{"compound": "Nb2Ba4O9", "space_group": "P6_3/m", "system": "thulium substituting for barium (TmBa), 4f (1/3, 2/3, z) with z = 0.14", "method": "r2SCAN with HSE06 band edges", "PL FWHM (300 K, hole capture, initial charge 0) [eV]": 0.68}
{"compound": "wolframite-type TaScO4", "system": "magnesium substituting for scandium (MgSc)", "method": "DD-RSH-CAM", "(+2/+3) charge transition level above the VBM [eV]": 1.22, "(+2/+3) charge transition level below the CBM [eV]": 5.86, "(−1/0) charge transition level above the VBM [eV]": 1.84, "(−1/0) charge transition level below the CBM [eV]": 5.24}
{"compound": "Pr2O2Te", "space_group": "I4/mmm", "system": "zirconium substituting for praseodymium (ZrPr)", "method": "r2SCAN with HSE06 band edges", "remark": "further charges may be stable", "ZPL energy for hole capture by the 0 charge state [eV]": 1.61, "E_rel (h⁺ capture at q = 0) [eV]": 0.41, "mean phonon energy ħω for hole capture at q = 0 [meV]": 50, "classical activation barrier to radiationless hole capture at a centre of charge 0 [eV]": 0.88, "vertical emission energy for radiative hole capture by the 0 state [eV]": 1.20, "PL FWHM (300 K, hole capture, initial charge 0) [eV]": 0.39}
{"compound": "PtTe2", "space_group": "P6_3mc", "method": "HSE06", "calculated 1L band gap [eV]": 1.05}